First-principles data

compound & space group & case & method & remark & effective mass of electrons [m0] & experiment \\
\hline
MgSr$_{2}$BaSb$_{2}$O & I4mm & - & DFT-r2SCAN & - & 0.15 & - \\
C$_{22}$H$_{14}$N$_{2}$ & P2$_{1}$/c & at p = 4 GPa & TASK & doubtful & 1.26 & - \\
AlGaPAs & P3m1 & +1.5% isotropic strain within the (0001) plane & MS2 & - & 0.11 & - \\
Cs4RbAuO2Te & P4/mmm & on the lattice of Cs4RbAuO2Se & DFT-r2SCAN & - & 0.91 & - \\
PtSrF$_{6}$ & Fm$\bar{3}$m & - & DFT-HSE06 & doubtful & 1.55 & - \\
NaLi2AcSb2 & P-3m1 & - & mBEEF & - & 0.42 & - \\
AlIrZrSr & F$\bar{4}$3m & - & HSEsol & - & 0.26 & - \\
2H-SnS$_{2}$ & - & +1.2% [1$\bar{1}$00]/[11$\bar{2}$0] shear strain & rev-vdW-DF2 & doubtful & 0.39 & - \\
Al3GaGe4Se4 & C2/m & - & r2SCAN+D3(BJ) & - & 0.24 & - \\
HgPbCaO$_{2}$Cl$_{2}$ & Cm & - & DFT-r2SCAN & - & 0.71 & - \\
rock-salt SrO & Fm$\bar{3}$m & +1% isotropic strain within the (110) plane & TASK & doubtful & 0.54 & unstrained SrO (Fm-3m): electron mass 0.77 m_e (polaron, Hall mobility) \\
CdLi$_{2}$GeS$_{3}$Se & Cm & - & DFT-PBEsol & - & 0.22 & - \\
KCO$_{2}$H & Cmcm & (100)-plane biaxial strain: +2%, cell clamped out of plane & optPBE-vdW & - & 2.27 & - \\
CaK$_{2}$Br$_{4}$ & I4/mmm & at the lattice parameters of Rb$_{2}$CaBr$_{4}$ & DFT-HSE06 & - & 0.41 & - \\
Y2ScAlO6 & R-3 & - & DFT-PBEsol & - & 0.83 & - \\
K2NiF4-type Ca$_{2}$GeO$_{4}$ & - & +1.5% isotropic strain within the (100) plane & WC & - & 0.41 & - \\
ZnPbIn$_{2}$Cl$_{6}$ & R$\bar{3}$ & at the lattice parameters of In$_{2}$PbMnCl$_{6}$ & DFT-r2SCAN & - & 0.44 & - \\
CdH$_{12}$TeO$_{9}$ & R3 & - & PBEsol+D3 & doubtful & 1.74 & - \\
Ti$_{3}$ZrO$_{8}$ & Pm & uniaxial strain ε = +1.2% along [010] & DFT-PBEsol & doubtful & 3.60 & - \\
In$_{2}$Sc$_{2}$YN$_{5}$ & R3m & uniaxial strain ε = +2.25% along [0001] & DFT-r2SCAN & - & 0.56 & - \\
CClN & Pmmn & - & DFT (LDA) & - & 0.89 & - \\
CaMgO4 & R-3 & P-1 order with 50% unlike pairs & TM & - & 1.18 & - \\
Pb$_{2}$SeBr$_{2}$ & R$\bar{3}$m & uniaxial strain ε = -3.6% along [1$\bar{1}$00] & DFT (LDA) & - & 0.26 & - \\
monoclinic benzene (C$_{6}$H$_{6}$) & P2$_{1}$/c & at p = 4 GPa & r2SCAN+D3(BJ) & - & 1.01 & - \\